Computed values

At the PBE+D3(BJ) level, a (11-20) slab of Ga$_3$SbAs$_2$ (P3m1) (8.4 Å slab) shows an ionization potential of 4.68 eV.
According to PBE+D3, a (11-20) film of GaP (about 8 Å thick, with As for the outermost P) has an ionization potential of 5.23 eV.
According to DFT (PBE), the (11-20) surface of CuPt-ordered Ga2AsSb (R3m) (6.4 Å film) has an ionization potential of 4.80 eV.
According to r2SCAN+rVV10, a sheet of Hf2ZrS2Se4 (Cm) (1 layer) (remark: doubtful) has an ionization potential of 5.94 eV.
According to rev-vdW-DF2, a two-dimensional (2D) nanosheet of WO$_2$F$_2$ (Cmcm) (3 monolayers) has an ionization potential of 8.97 eV.
At the DFT (PBEsol) level, the (110) surface of HfTiO4 (Pmc21) (10.7 Å film) shows an ionization potential of 7.44 eV.
According to DFT (PBEsol), a (100) slab of Si$_5$C (I-4m2) (hydrogen-terminated film, 7.1 Å thick) has an ionization potential of 4.04 eV.
At the DFT (PBEsol) level, a sheet of LiO4Br shows an ionization potential of 8.30 eV.
According to rev-vdW-DF2, a two-dimensional (2D) nanosheet of Ge$_2$Sb$_2$S$_5$ (P-3m1) (number of layers: 1) has an ionization potential of 5.75 eV.
According to DFT (PBEsol), a (10-10) slab of 2H-SiC (hydrogen-terminated film, 13.3 Å thick) has an ionization potential of 4.92 eV.
At the PBE+D3(BJ) level, a sheet of BiSb3Se3Te3 (Pm) (2 layers) (remark: doubtful) shows an ionization potential of 4.65 eV.
At the HSE06@PBE level, a (11-20) slab of Al$_2$O$_3$ (R3m) (9.1 Å slab) shows an ionization potential of 8.05 eV.